Calculated properties

| crystal | space group | functional | result |
|---|---|---|---|
| Rh₅Mn₃ | Amm2 | r2SCAN meta-GGA | nearest neighbours (Mn–Rh) 2.65 Å; nearest neighbours (Rh–Rh) 2.66 Å |
| K3Tl3GeBr8 | R-3m | r2SCAN+rVV10 | nearest neighbours (Ge–Br) 2.85 Å; nearest neighbours (K–Br) 3.23 Å; nearest neighbours (Tl–Br) 3.29 Å |
| Fr2NaScI6 | Fm-3m | r2SCAN+rVV10 | nearest neighbours (Sc–I) 2.87 Å; nearest neighbours (Na–I) 3.08 Å; nearest neighbours (Fr–I) 4.21 Å |
| MnCrSi₂ | P2₁ | r2SCAN meta-GGA | nearest neighbours (Mn–Si) 2.31 Å; nearest neighbours (Cr–Si) 2.32 Å |